Simulation summary

intermetallic SrZnBi2 (I4/mmm, #139)
functional: GGA-PBEsol
remark: doubtful: it relaxed to a cell whose proportions differ from the given one's by over 8%
density of states within about 0.4 eV of the Fermi level: 0.263 states/eV per atom

In2Ga6N7Sb (Pm), neutral Li interstitial, 32-atom cell
functional: r²SCAN
density of states within about 0.4 eV of the Fermi level: 0.116 states/eV per atom

scandium titanium nitride Sc2Ti2N3 (P-1, #2), C atom occupying a N lattice site (C_{N}) (next to 4 Sc and 2 Ti), on 1 of 15 sublattice sites
functional: r²SCAN+D3(BJ)-ATM
density of states within about 0.4 eV of the Fermi level: 0.399 states/eV per atom

intermetallic Ru2CoNiAl4 (P4/mmm, #123), neutral Co vacancy (V_{Co}), 32 atoms per supercell
functional: DFT-LDA
remark: doubtful: the average over energy may be far from the value at the Fermi level itself, and can even change the other way
density of states within about 0.4 eV of the Fermi level: 0.341 states/eV per atom

intermetallic Mg2Ga5 (I4/mmm, #139), neutral Ga vacancy (V_{Ga}) (8-fold site), 28 atoms per supercell
functional: r²SCAN+SOC
density of states within about 0.4 eV of the Fermi level: 0.287 states/eV per atom

intermetallic Nb3V8Al (P3m1, #156), W atom occupying a vanadium lattice site (W_{V}) (site 2 of 4), on 1 of 24 sublattice sites
functional: GGA-PBEsol
density of states within about 0.4 eV of the Fermi level: 1.094 states/eV per atom

As4GeS3Y8 (R-3m, #166), neutral Y vacancy (V_{Y}) (next to 3 As, 1 Ge and 2 S), 32 atoms per supercell
functional: DFT-LDA
density of states within about 0.4 eV of the Fermi level: 0.249 states/eV per atom

intermetallic V2PdAg (C2/m, #12)
functional: optB86b-vdW
density of states within about 0.4 eV of the Fermi level: 1.146 states/eV per atom

iridium rhodium silicide Ir3RhSi4 (Pm, #6)
functional: r²SCAN+SOC
density of states within about 0.4 eV of the Fermi level: 0.341 states/eV per atom

intermetallic FeAl5 (I4/mcm, #140)
functional: DFT-LDA
density of states within about 0.4 eV of the Fermi level: 0.610 states/eV per atom

intermetallic Ca2Au3Bi (P6/mmm, #191), Sc atom occupying a Ca lattice site (Sc_{Ca}) (next to 12 Au and 2 Ca), on 1 of 12 sublattice sites
functional: r²SCAN+D3(BJ)
remark: doubtful
density of states within about 0.4 eV of the Fermi level: 0.322 states/eV per atom

Ta2Mo (C2/m)
functional: HISS
density of states within about 0.4 eV of the Fermi level: 0.625 states/eV per atom

MgMnSi (P4/nmm), neutral Mn vacancy, 24-atom cell
functional: DFT-LDA
density of states within about 0.4 eV of the Fermi level: 0.640 states/eV per atom
spin polarisation near the Fermi level: 2.26 %
net spin moment of the cell: 10.38 μB
largest spin moment on one atom: 2.013 μB

intermetallic Ba6Ag5Ga (C2/m, #12), neutral Ba vacancy (V_{Ba}) (14-fold site), 24 atoms per supercell
functional: GGA-PBEsol
remark: doubtful: the cell, or its vacuum, may be too small for this result
density of states within about 0.4 eV of the Fermi level: 0.742 states/eV per atom

Ta2NbMo9 (Immm)
functional: DFT-LDA
density of states within about 0.4 eV of the Fermi level: 0.520 states/eV per atom

C4In2P2ScTi7 (Aem2, #39), distant dopant pair
functional: GGA-PBEsol
density of states within about 0.4 eV of the Fermi level: 0.525 states/eV per atom

gold indium tin antimonide Au4In3SnSb4 (Cm, #8), Ge atom occupying an In lattice site (Ge_{In}) (next to 4 Au, 3 Sb and 3 Sn), on 1 of 9 sublattice sites
functional: r²SCAN
density of states within about 0.4 eV of the Fermi level: 0.354 states/eV per atom

Y8GaSb3Te4 (R-3m), Pb substituting for Sb, 1 in 6
functional: HSE
density of states within about 0.4 eV of the Fermi level: 0.232 states/eV per atom

ScCoC2 (P4/nmm)
functional: r²SCAN+rVV10
density of states within about 0.4 eV of the Fermi level: 0.211 states/eV per atom

lanthanum rhodium arsenide La2RhAs2 (P63/mmc, #194), Ru atom occupying a Rh lattice site (Ru_{Rh}), on 1 of 6 sublattice sites
functional: HSE
density of states within about 0.4 eV of the Fermi level: 0.308 states/eV per atom

F2LiMn3S4 (P-3m1, #164)
functional: rVV10
density of states within about 0.4 eV of the Fermi level: 0.356 states/eV per atom
spin polarisation near the Fermi level: 53.12 %
largest spin moment on one atom: 4.011 μB

bismuth indium nickel oxide BiInNi2O6 (R3, #146), Sn atom occupying a Bi lattice site (Sn_{Bi}), on 1 of 4 sublattice sites
functional: r²SCAN
density of states within about 0.4 eV of the Fermi level: 0.270 states/eV per atom
spin polarisation near the Fermi level: 54.90 %
net spin moment of the cell: 9.009 μB
largest spin moment on one atom: 1.382 μB

manganese platinum nickel nitride MnPtNi2N (P4/mmm, #123), Cd atom occupying a Mn lattice site (Cd_{Mn}), on 1 of 8 sublattice sites
functional: GGA-PBEsol
remark: doubtful: it relaxed to a cell whose proportions differ from the given one's by over 8%
density of states within about 0.4 eV of the Fermi level: 0.957 states/eV per atom
spin polarisation near the Fermi level: -3.17 %
net spin moment of the cell: 4.518 μB
largest spin moment on one atom: 2.846 μB

MoS3Se5W2Zr (Pm, #6)
functional: rSCAN
density of states within about 0.4 eV of the Fermi level: 0.272 states/eV per atom